SevenNet-0 (machine-learned potential) gives YZnAl (#194) (under biaxial strain of -1.2% in the (0001) plane) a volume of 20.7 Å³ per atom.

PET-OMAD-S (machine-learned potential) predicts that Ta₂WSiC₄ (#156) has a shear modulus (Hill average) of 70.85 GPa, a Young's modulus (Hill average) of 192.4 GPa, an elastic constant C11 of 330.3 GPa, an elastic constant C12 of 160.2 GPa, an elastic constant C13 of 161.3 GPa and an elastic constant C33 of 410.8 GPa.

PET-OMat-S+D3(BJ) (machine-learned potential) gives C₄H₉NO₄Se (#7) (under biaxial strain of +0.8% in the (001) plane) an energy relative to the unstrained cell of 0.091 meV/atom and a mean in-plane stress, positive in tension of 0.192 GPa.

GGA-PBEsol predicts that Al₄BP₅ (#160) (remark: without LO-TO splitting) has a highest zone-center phonon frequency of 704 cm⁻¹.

GW (G0W0@PBE) gives C8H8N2O2 (C2/c) (at 1.5 GPa) a calculated band gap of 3.87 eV.

DFT-LDA gives ZrNbSi₂ (#187) (external pressure of 5 GPa) a volume of 16.8 Å³ per atom.

HSE gives TlAsP2S6 (P21) (on the lattice of TlSbP2S6) a calculated smallest direct gap of 3.019 eV.

GGA-PBEsol gives CsCdH₃ (#221) a volume of 15.2 Å³ per atom.

SevenNet-l3i5 (machine-learned potential) predicts that K₂TaBr₆ (#225) has a volume of 34.3 Å³ per atom.

GGA-PBEsol predicts that MoMnAs (#129) (remark: not the ground state) has a lowest optical phonon at the zone centre (negative if imaginary) of 85.57 cm⁻¹.

HSE gives BaSrHfS₄ (#65) (under biaxial strain of -0.5% in the (001) plane) (remark: doubtful) a hole mass (harmonic mean over directions) of 0.812 m_e.

r²SCAN-L gives Na2LaBiSe4 (P2/m) a volume of 27.5 Å³ per atom.

GGA-PBEsol gives GdScSi (#139) a formation energy of -0.69 eV per atom.

BEEF-vdW predicts that Na2CdSTe (P3m1) has a calculated smallest direct gap of 1.316 eV.

r²SCAN gives Ga₂AlN₃ (#8) (Cm site ordering, fraction of unlike pairs = 39%) an energy relative to the Cm order with 44% unlike pairs of -0.709 meV/atom.

SevenNet-l3i5 (machine-learned potential) gives InAl2Ga2N3As2 (Cm) a bulk modulus of 88 GPa.

GGA-PBEsol predicts that MnFe₃PdPt₅ (#25) (remark: not the ground state) has a net magnetic moment of 1.45 μB per atom.

HISS gives niobium digermanide (NbGe₂) (#139) (under biaxial strain of +1.5% in the (001) plane) a volume of 16.3 Å³ per atom.

HSE predicts that Hf2Ni2Au (P4/mbm) has a volume of 15.9 Å³ per atom.

r²SCAN+D3(BJ) predicts that C₁₈H₁₀Cl₂As₂O₄ (#14) has a formation energy of -0.15 eV per atom.

MACE-MPA-0 (machine-learned potential) predicts that Ni₂HfSi (#51) has a formation energy of -0.57 eV per atom.

WC predicts that Ru₂PO₅ (#141) (remark: doubtful: it includes the strain energy of another functional's geometry) has a formation energy of -1.24 eV per atom.

r²SCAN gives PbNiPt₂O₆ (#65) a calculated band gap of 0.00 eV.

GGA-PBEsol gives Y2Re2CSi2 (C2/m) (at 6 GPa) a density of states within about 0.2 eV of the Fermi level of 0.523 states/eV per atom.

rev-vdW-DF2 gives ZrSnSe4 (P2/m) a formation energy of -0.80 eV per atom.

vdW-DF-C09 gives paramontroseite vanadium dioxide (#62) a density of states within about 0.4 eV of the Fermi level of 0.517 states/eV per atom, a spin polarisation near the Fermi level of 88.40 % and a largest spin moment on one atom of 0.991 μB.

DFT-LDA predicts that Hg2Sn2S3Te (P4mm) has a reflectance at 589 nm of 51.39 %, a refractive index at 589 nm of 4.112, an extinction coefficient at 589 nm of 2.776, a refractive index at 193 nm of 1.278 and an extinction coefficient at 193 nm of 1.617.

r²SCAN gives a sheet of Sn2GeSe6 an ionization potential of 6.17 eV.

r²SCAN predicts that Fe₅Sn (#65) has a density of states within about 0.2 eV of the Fermi level of 0.572 states/eV per atom, a spin polarisation near the Fermi level of -44.22 % and a largest spin moment on one atom of 2.829 μB.

HISS gives RuCo₃Pt₂Ni₂ (#115) (external pressure of 4 GPa) a density of states within about 0.2 eV of the Fermi level of 0.340 states/eV per atom, a spin polarisation near the Fermi level of -40.37 % and a largest spin moment on one atom of 2.280 μB.

HSE predicts that LaPd5 (F-43m) has a bulk modulus of 126 GPa.

SCAN gives V2FeCo (P4/mmm) a density of states within about 0.2 eV of the Fermi level of 0.951 states/eV per atom, a mean Fermi velocity of 2.429 10⁵ m/s, a spin polarisation near the Fermi level of 58.70 % and a largest spin moment on one atom of 1.537 μB.